Na2CdH4 [Pbam, No. 55] | DFT-r2SCAN | volume: 12.7 Å³ per atom